Simulation summary

r2SCAN meta-GGA predicts that NaSn₃ (Pm3̄m, #221) (-2.4% [001] uniaxial strain) has a DOS within ~0.2 eV of E_F of 0.426 states/eV per atom and an applied uniaxial stress (σ > 0 for tension) of -0.749 GPa.

DFT (PBEsol) gives VW₃ (Cmmm, #65) a DOS within ~0.2 eV of E_F of 0.476 states/eV per atom and an avg. Fermi velocity v_F of 6.034 10⁵ m/s.

DFT (PBE) gives PdPtCo₂O₄ (C2/m, #12) (+1% [001] uniaxial strain) a DOS within ~0.2 eV of E_F of 0.212 states/eV per atom and an applied uniaxial stress (σ > 0 for tension) of 2.534 GPa.

DFT (PBE) predicts that Sn₃CGe₂ (I4̄m2, #119) (+4.5% [110] uniaxial strain) has a DOS within ~0.2 eV of E_F of 0.192 states/eV per atom, a strain energy per atom of 10.40 meV/atom and an applied uniaxial stress (σ > 0 for tension) of 3.021 GPa.

DFT (PBE) predicts that Cu3PdN (Pm-3m) has a DOS within ~0.2 eV of E_F of 0.094 states/eV per atom.

r2SCAN meta-GGA predicts that TaW₄CN₄ (P6̄m2, #187) (remark: doubtful: the k-mesh, or the interpolation on it, may be too coarse) has a DOS within ~0.2 eV of E_F of 0.369 states/eV per atom.

DFT (PBEsol) predicts that PtTe (P4₂/mmc, #131) has a DOS within ~0.2 eV of E_F of 0.117 states/eV per atom.

DFT (PBE) predicts that Heusler FeCo2In (Fm-3m) (remark: doubtful) has a DOS within ~0.2 eV of E_F of 0.321 states/eV per atom and a spin polarization near the Fermi level of 29.16 %.

AM05 gives RuCo (Pm, #6) (ε_biax = +1.5% in the (001) plane) a DOS within ~0.2 eV of E_F of 1.402 states/eV per atom, a spin polarization near the Fermi level of -10.96 % and a largest on-site spin moment of 1.474 μ_B.

DFT (PBE) predicts that HfTa₃Si₄ (Pmm2, #25) has a DOS within ~0.2 eV of E_F of 0.445 states/eV per atom.

TPSS gives BaCo₂As₂ (I4/mmm, #139) (pressure: 20 GPa) a DOS within ~0.2 eV of E_F of 0.660 states/eV per atom.

r2SCAN meta-GGA gives MnPt₂Al (Fm3̄m, #225) a DOS within ~0.2 eV of E_F of 0.415 states/eV per atom, an avg. Fermi velocity v_F of 7.979 10⁵ m/s, a spin polarization near the Fermi level of -16.37 % and a largest on-site spin moment of 4.016 μ_B.